{"formula": "one Rh adatom on Rh(111) with substitutional Al at x = 0.25 in the first atomic layer", "xc": "PBEsol", "remark": "the added element's arrangement is assumed", "closest Rh separation at the diffusion saddle point (lowest-barrier hop) [Å]": 2.39, "saddle-point height over the outermost atom of the clean surface, lowest-energy hopping path [Å]": 1.86, "Bader charge in the transition state (TS) of the easiest hop [e]": -0.12, "magnitude of the Hirshfeld atomic spin population N↑ − N↓ of the adatom at the easiest hop's saddle point [μ_B]": 0.00}
{"formula": "a single Rh adatom on one layer of pseudomorphic Rh on Ru(0001)", "xc": "r²SCAN+rVV10", "remark": "the added element's arrangement is assumed", "closest Rh separation at the diffusion saddle point (lowest-barrier hop) [Å]": 2.43, "saddle-point height over the outermost atom of the clean surface, lowest-energy hopping path [Å]": 1.96, "Bader charge in the transition state (TS) of the easiest hop [e]": 0.02, "magnitude of the Hirshfeld atomic spin population N↑ − N↓ of the adatom at the easiest hop's saddle point [μ_B]": 1.06}